Formula & Space group & Functional & Result \\
\hline
C2H6NaO3PSe & P21/c & r²SCAN+rVV10 & electron effective mass m* 2.30 m₀ \\
YZr2Rh & P4mm & DFT-r2SCAN & total magnetic moment per atom 0.19 Bohr magnetons per atom \\
MnRhAl2 & #123 & DFT-r2SCAN & shear modulus of elasticity 94.8 GPa; Young's modulus E 229 GPa; lateral contraction ratio ν 0.21; ρ_calc 6.56 g cm⁻³; bulk modulus 130 GPa; universal anisotropy index A^U 0.96 \\
ZrMnCuSi2 & #119 & DFT-r2SCAN & density of electronic states at εF 0.29 per eV per atom \\